{"compound": "Sc5FePd4", "space_group": "P4/mmm", "method": "SevenNet-l3i5 (machine-learned potential)", "bulk modulus [GPa]": 116}
{"compound": "InAlS2Se", "space_group": "Cmc21", "method": "MACE-MPA-0+D3(BJ) (machine-learned potential)", "bulk modulus [GPa]": 39}
{"compound": "cubic Ba2BiAsO6", "space_group": "Fm-3m", "method": "PBEsol", "bulk modulus [GPa]": 140}
{"compound": "tetragonal BaIn2O4", "space_group": "I4/mmm", "method": "PBEsol+D3(BJ)", "bulk modulus [GPa]": 119}
{"compound": "tetragonal HfCuSi2", "space_group": "P4/nmm", "method": "r2SCAN", "bulk modulus [GPa]": 143}
{"compound": "cubic CaSc2O4 (calcium scandate)", "space_group": "Fd-3m", "method": "PBEsol", "bulk modulus [GPa]": 144}
{"compound": "hexagonal ZrCr2AlC2", "space_group": "P6_3/mmc", "method": "PBEsol", "bulk modulus [GPa]": 163}
{"compound": "trigonal Mo2TiSiC4", "space_group": "P3m1", "method": "r2SCAN", "bulk modulus [GPa]": 211}
{"compound": "In4Ga3AlAs8", "space_group": "P-4m2", "method": "PET-OMat-S (machine-learned potential)", "bulk modulus [GPa]": 53}
{"compound": "tetragonal Hf2RhHg3", "space_group": "P4mm", "method": "PET-MAD-S 1.6 (machine-learned potential)", "bulk modulus [GPa]": 104}
{"compound": "trigonal MgNb2O6 (magnesium niobate)", "space_group": "P-31m", "method": "SevenNet-l3i5 (machine-learned potential)", "bulk modulus [GPa]": 115}
{"compound": "double perovskite barium manganese tungstate", "method": "PBEsol", "remark": "not the ground state", "bulk modulus [GPa]": 122}
{"compound": "Sr2ZrAu3Sb4", "space_group": "P-4m2", "method": "PBEsol", "bulk modulus [GPa]": 74}
{"compound": "trigonal MgTlO6Br", "space_group": "P312", "method": "r2SCAN", "bulk modulus [GPa]": 128}
{"compound": "tetragonal Sc2OsNi", "space_group": "P4/mmm", "method": "HSE06", "bulk modulus [GPa]": 137}
{"compound": "trigonal InGaS2", "space_group": "P3m1", "system": "same cell size and shape as InGaSe2", "method": "r2SCAN+D3(BJ)", "bulk modulus [GPa]": 11}
{"compound": "VCu", "space_group": "Pm-3m", "method": "HSE06", "remark": "doubtful: the cell is unstable against strain in DFT", "bulk modulus [GPa]": 175}
{"compound": "tetragonal RePd5Sn", "space_group": "P4/mmm", "method": "PET-OMat-S (machine-learned potential)", "bulk modulus [GPa]": 152}
{"compound": "monoclinic Li2CoCrO4", "space_group": "C2/m", "method": "PET-OMat-S (machine-learned potential)", "bulk modulus [GPa]": 129}
{"compound": "KNa2AgO2", "space_group": "I4/mmm", "method": "MACE-MPA-0 (machine-learned potential)", "bulk modulus [GPa]": 33}
{"compound": "orthorhombic NaAuSe", "space_group": "Cmcm", "method": "PET-MAD-S 1.6 (machine-learned potential)", "bulk modulus [GPa]": 20}
{"compound": "IrGe", "space_group": "Pnma", "method": "HSE06", "bulk modulus [GPa]": 183}
{"compound": "orthorhombic NbCoNi2Si5", "space_group": "Imm2", "method": "PET-OMat-S (machine-learned potential)", "bulk modulus [GPa]": 153}
{"compound": "monoclinic La5Nb2O12", "space_group": "C2/m", "method": "MACE-MPA-0 (machine-learned potential)", "bulk modulus [GPa]": 130}